DFT results

1. Eu2CdAs2 (Cmc21): r²SCAN+rVV10 Pugh's ratio B/G 1.70, longitudinal sound velocity 3.44 km/s, shear sound velocity 1.98 km/s, v$_m$ 2.20 km/s, Debye temperature θ$_D$ 219 K, minimum phonon thermal conductivity 0.46 W/mK